Calculated properties

trigonal AgInP2Se6 [P-31c], free-standing 2D crystal, 1 layer by LDA → ionization energy 5.51 eV
tetragonal La2Ir4RhGe3 [P-4m2], neutral Ir on the Ge site (4-fold site), 30-atom cell by r2SCAN → density of states within about 0.4 eV of the Fermi level 0.592 states/eV per atom
M-yttrium niobate, substitutional Hf on the Nb site, 1 in 4 by r2SCAN (remark: doubtful) → substitution energy 0.92 eV
monoclinic Ag7Au2Cu [Pm] by PBEsol → volume 16.2 Å³/atom